amorphous form of In₂O₃, In atom (with a share of the trapped electrons; neighbours O at 2.21, 2.22, 2.24, 2.29 and 2.49 Å; nearest metal In at 2.99 Å; 1.98 Å from the defect) at an O vacancy with one H 2.5 Å away (charge -1; as H on metal; the missing O was bonded to 3 In; the metals nearest to the vacant site are In at 1.7 Å, In at 2.0 Å, In at 2.5 Å, In at 3.3 Å and In at 4.0 Å) by LAK on r²SCAN geometries (remark: such values missed their lab check, which had only other elements; a learned potential made the glass; it may ionize in a larger cell; metals trap two of the electrons, and in HSE06 such forms are almost never as stable as charge +1) -> C_Q(¹¹⁵In) 202 MHz, asymmetry parameter of the nuclear quadrupole interaction 0.24